A neutral Mg vacancy (next to 2 Cu and 10 Mg) in Mg14NbCu (P-6m2) (48-atom cell, from the pure elements) was studied in AM05 (remark: doubtful: it includes the strain energy of another functional's geometry), where its formation energy equals 0.84 eV.

Within HSE06, a Sn atom occupying an In lattice site (Sn_In) in La3In4Ge (I4/mcm, tetragonal) (substituted fraction x = 1/16) is found to have a substitution energy of -0.54 eV.

Within r2SCAN, the (10-10) surface plane of BaNi3 (R-3m, rhombohedral) (11.7 Å thin film) is found to have a work function of 3.11 eV.

Within PBEsol, CaPt2GaSn (P4/nmm, tetragonal) is found to have a density of states within about 0.2 eV of the Fermi level of 0.534 states/eV per atom.

Y2MnAuC (P4/mmm) was studied in r2SCAN, where its lattice constant a equals 4.952 Å and its lattice constant c equals 3.902 Å.

Ca2Pt4ZnSn3 (P-4m2) was studied in r2SCAN+SOC, where its density of states within about 0.4 eV of the Fermi level equals 0.491 states/eV per atom.

Within PBEsol, the (110) surface plane of TiAuZn2 (Fm-3m, cubic) (6.6 Å thin film) is found to have a work function of 4.51 eV.

Within PET-MAD-S 1.6 (machine-learned potential), WTiSi2C4 (P3m1, trigonal) is found to have a volume of 11.7 Å³/atom.

Within r2SCAN+SOC, the (110) surface of Nb5Mo (P4/mmm) (9.2 Å film) is found to have a surface energy of 2.36 J/m2.

Within PBEsol, a neutral Pd-site vacancy (V_Pd) (next to 1 Ge and 11 Pd) in Pd8Ge (I4/mmm, tetragonal) (supercell of 27 atoms) is found to have a density of states within about 0.4 eV of the Fermi level of 1.060 states/eV per atom.

Within optB88-vdW, a neutral Zn-on-Mg antisite in SrMgPt2Zn (I-4m2) (25-atom cell) is found to have a density of states within about 0.4 eV of the Fermi level of 0.353 states/eV per atom.

An ultrathin sheet of AsP3 (Pm, monoclinic) (1 ML) was studied in LDA, where its computed band gap equals 1.68 eV.

The (110) surface plane of TaPd5Al4 (P4/mmm, tetragonal) (6.3 Å thin film) was studied in optPBE-vdW, where its work function equals 4.78 eV.

A Cd atom occupying a Pd lattice site (Cd_Pd) in LaPd2Ge (Pnma, orthorhombic) (substituted fraction x = 1/16) was studied in r2SCAN, where its density of states within about 0.4 eV of the Fermi level equals 0.417 states/eV per atom.

Within HSE06, Rb2ZnGe (Cmcm) is found to have a computed widest gap near the Fermi level of 0.764 eV and a computed gap between filled and empty levels of 0.764 eV.

The (010) surface of La3Pt2NiZnSn2 (Amm2) (12.9 Å film) was studied in r2SCAN, where its mean distance to the nearest neighbour equals 2.806 Å, its distance between the film's outermost nuclei equals 11.40 Å and its shortest distance between two atoms equals 2.669 Å.